First-principles data

a (0 1 0)-oriented KNa2P3O9 surface (P-1, #2) (top layer a half layer of O, then K, a half layer of O and P, from the bulk band edges) was studied in r²SCAN, where its ionisation energy equals 7.49 eV.

The (10-2) surface of Hg2SnS2Br2 (P21/c) (ending in S over Hg, S and Sn, from the bulk band edges) was studied in HSE, where its ionisation energy equals 5.82 eV.

Within r²SCAN, a (0 0 1)-oriented Ag2BeSnS4 surface (I-42m, #121) (top layer a half layer of Ag, then 2 S, from the bulk band edges) is found to have an ionisation energy of 4.82 eV.

Within r²SCAN, a (0 0 1)-oriented Ba2YAlO5 surface (P2_1/c, #14) (top layer O, then O and Ba, from the bulk band edges) is found to have an ionisation energy of 5.53 eV.

The (10-12) surface of K6Na3AlSb4 (P63/mmc) (ending in half a plane of K over Sb, from the bulk band edges) was studied in HSE, where its ionisation energy equals 3.00 eV.

Within r²SCAN, a (1 1 0)-oriented Li4Sr3Si2N6 surface (C2/m, #12) (top layer a half layer of Sr, then N, from the bulk band edges) is found to have an ionisation energy of 1.92 eV.

Within r²SCAN, a (0 0 1)-oriented SrAl2O4 surface (C2, #5) (top layer Al, then O, from the bulk band edges) is found to have an ionisation energy of 6.87 eV.

a (1 0 0)-oriented tetragonal BaTiO3 surface (top layer a half layer of TiO2, then BaO, from the bulk band edges) was studied in HSE, where its ionisation energy equals 6.52 eV.

Within HSE, a (1 0 0)-oriented K2SnCl4·H2O surface (Pnma, #62) (top layer 2 Cl, then H, Sn, HO and 2 K, from the bulk band edges) is found to have an ionisation energy of 6.66 eV.

Within r2SCAN+rVV10, a (1 0 -1)-oriented Sb2Te3 surface (C2/m, #12) (top layer Te, then Sb, from the bulk band edges) is found to have an ionisation energy of 4.60 eV.

a (1 1 0)-oriented MgCr2O4 surface (Fd-3m, #227) (top layer a half layer of O, then a half layer of Cr, a half layer of O and MgCrO2, from the bulk band edges) was studied in HSE, where its ionisation energy equals 6.75 eV.

Within r²SCAN, a (1 0 1)-oriented SrSmCuS3 surface (Pnma, #62) (top layer Cu, then a half layer of S and S, from the bulk band edges) (remark: 4f levels left out) is found to have an ionisation energy of 5.69 eV.